Calculations on Nb (Im-3m) (at 2 GPa) with vdW-DF-cx yield an electronic density of states near the Fermi level (within about 0.2 eV) of 1.465 states/eV per atom and a ⟨v_F⟩ of 5.784 10⁵ m/s.

Calculations on η-AuSn4 (Ccce, #68) (+0.5% biaxial strain in the (001) plane) with LDA+SOC yield an electronic density of states near the Fermi level (within about 0.2 eV) of 0.460 states/eV per atom.

Calculations on tetragonal K2ReF4Cl2 (P4/mmm, #123) (at 3 GPa) with vdW-DF-cx (remark: doubtful) yield an electronic density of states near the Fermi level (within about 0.2 eV) of 0.428 states/eV per atom.

With PBEsol, we obtain for rhombohedral Hf2Zr2TiN5 (R-3m, #166) an electronic density of states near the Fermi level (within about 0.2 eV) of 0.363 states/eV per atom.

Calculations on rhombohedral MnSbO3 (R3m, #160) (-1% biaxial strain in the (0001) plane) with revTPSS yield an electronic density of states near the Fermi level (within about 0.2 eV) of 0.135 states/eV per atom, a spin polarization near the Fermi level of 100 % and a highest spin magnetic moment among all atomic sites of 3.653 μ_B.

Calculations on trigonal Sn2Ge5Si (P3m1, #156) with PBEsol yield an electronic density of states near the Fermi level (within about 0.2 eV) of 0.124 states/eV per atom.

With r²SCAN+D3(BJ)-ATM, we obtain for tetragonal TiVO4 (I-4m2, #119) (started as F222) an electronic density of states near the Fermi level (within about 0.2 eV) of 0.549 states/eV per atom, a spin polarization near the Fermi level of 99.99 % and a highest spin magnetic moment among all atomic sites of 0.860 μ_B.

Calculations on half-Heusler CdCuSb (on the lattice of MgCuSb) with PBE yield an electronic density of states near the Fermi level (within about 0.2 eV) of 0.305 states/eV per atom and a ⟨v_F⟩ of 8.662 10⁵ m/s.

Calculations on SrHg2As2 (P-3m1) with rSCAN yield an electronic density of states near the Fermi level (within about 0.2 eV) of 0.061 states/eV per atom.

With PBEsol, we obtain for CaAu2Si2 (I4/mmm) (at 6 GPa) an electronic density of states near the Fermi level (within about 0.2 eV) of 0.261 states/eV per atom.

With r2SCAN, we obtain for rhombohedral TaNb3C3 (R3m, #160) an electronic density of states near the Fermi level (within about 0.2 eV) of 0.280 states/eV per atom.

Calculations on Ni4CuIn5 (P4/m) with TPSS yield an electronic density of states near the Fermi level (within about 0.2 eV) of 0.365 states/eV per atom.

Calculations on a free-standing 2D crystal of NbSe2 (+2.4% uniaxial strain in its plane, at right angles to a shortest lattice vector, other dimensions held) with PBEsol yield an electronic density of states near the Fermi level (within about 0.2 eV) of 0.883 states/eV per atom, a strain energy of 4.855 meV atom⁻¹ and a uniaxial stress (tension positive) of 2.157 N/m.

With rSCAN, we obtain for tetragonal Ni6InAs (P4/mmm, #123) (+1.2% biaxial strain in the (100) plane) (remark: doubtful) an electronic density of states near the Fermi level (within about 0.2 eV) of 0.594 states/eV per atom.

With PBE+D3, we obtain for AuCu3-type LaBi3 an electronic density of states near the Fermi level (within about 0.2 eV) of 0.559 states/eV per atom, a Voigt–Reuss–Hill shear modulus of 9.37 GPa, a VRH-averaged elastic modulus E of 26.56 GPa, a C11 of 56.10 GPa, a C12 of 52.77 GPa and a C44 of 23.84 GPa.

With PBE, we obtain for half-Heusler ErNiSb (F-43m, #216) (remark: doubtful) an electronic density of states near the Fermi level (within about 0.2 eV) of 5.635 states/eV per atom and a spin polarization near the Fermi level of -95.35 %.

With LDA, we obtain for cubic MgAl2 (Fd-3m, #227) (+0.75% biaxial strain in the (001) plane) an electronic density of states near the Fermi level (within about 0.2 eV) of 0.351 states/eV per atom.

Calculations on Au4InGe (P-6m2) (on the lattice of Li4InGe) with BLYP yield an electronic density of states near the Fermi level (within about 0.2 eV) of 0.313 states/eV per atom.

With LDA, we obtain for Ni3Ag3Sn2 (Pmm2) (+0.8% uniaxial strain along [001]) an electronic density of states near the Fermi level (within about 0.2 eV) of 0.622 states/eV per atom.

With LDA, we obtain for Cr3Co3Ir2 (P-6m2) (+0.8% biaxial strain in the (0001) plane) an electronic density of states near the Fermi level (within about 0.2 eV) of 1.038 states/eV per atom, a strain energy of 2.851 meV atom⁻¹ and an average in-plane stress (σ_xx + σ_yy)/2 (tensile > 0) of 5.042 GPa.

Calculations on a free-standing 2D crystal of HfMoS4 with PBEsol yield an electronic density of states near the Fermi level (within about 0.2 eV) of 0.514 states/eV per atom.

With optB88-vdW, we obtain for cubic CdSe (Fm-3m, #225) (remark: doubtful) an electronic density of states near the Fermi level (within about 0.2 eV) of 0.185 states/eV per atom.

With rSCAN, we obtain for trigonal AuInAsBr (P3m1, #156) an electronic density of states near the Fermi level (within about 0.2 eV) of 0.451 states/eV per atom and a ⟨v_F⟩ of 3.632 10⁵ m/s.

Calculations on tetragonal Al2PSb (P4/mmm, #123) (at 6 GPa) with PBE yield an electronic density of states near the Fermi level (within about 0.2 eV) of 0.486 states/eV per atom.

Calculations on orthorhombic Hf2CoNi3Si4 (C222, #21) (-1% uniaxial strain along [100]) with PBEsol yield an electronic density of states near the Fermi level (within about 0.2 eV) of 0.562 states/eV per atom, a spin polarization near the Fermi level of 6.96 %, a highest spin magnetic moment among all atomic sites of 0.435 μ_B, a strain energy of 0.970 meV atom⁻¹ and an axial stress under uniaxial loading (tensile positive) of -2.283 GPa.

Calculations on tetragonal Ti2HfCN2 (I4mm, #107) (+2.4% biaxial strain in the (001) plane) with revPBE yield an electronic density of states near the Fermi level (within about 0.2 eV) of 0.356 states/eV per atom.

Calculations on TiNbGa2 (Pmmm) (-2.25% biaxial strain in the (001) plane, other dimensions held) with SCAN yield an electronic density of states near the Fermi level (within about 0.2 eV) of 0.407 states/eV per atom, a ⟨v_F⟩ of 5.493 10⁵ m/s, a strain energy of 17.87 meV atom⁻¹ and an average in-plane stress (σ_xx + σ_yy)/2 (tensile > 0) of -8.973 GPa.

Calculations on trigonal TaSi3C2Ge2 (P3m1, #156) with rVV10 yield an electronic density of states near the Fermi level (within about 0.2 eV) of 0.361 states/eV per atom.

Calculations on trigonal HfPtSSe3 (P3m1, #156) with PBE+D3(BJ) yield an electronic density of states near the Fermi level (within about 0.2 eV) of 0.106 states/eV per atom.

Calculations on cubic Pd2ZnBi (Fm-3m, #225) with PBE yield an electronic density of states near the Fermi level (within about 0.2 eV) of 0.300 states/eV per atom, a ⟨v_F⟩ of 7.613 10⁵ m/s, a C11 of 119.8 GPa, a C12 of 94.38 GPa and a C44 of -5.30 GPa.

With r2SCAN, we obtain for cubic W2Ni (Fm-3m, #225) an electronic density of states near the Fermi level (within about 0.2 eV) of 1.200 states/eV per atom and a ⟨v_F⟩ of 3.992 10⁵ m/s.

Calculations on rhombohedral Zn (R-3m, #166) with PBE+D3 yield an electronic density of states near the Fermi level (within about 0.2 eV) of 0.257 states/eV per atom and a ⟨v_F⟩ of 14.53 10⁵ m/s.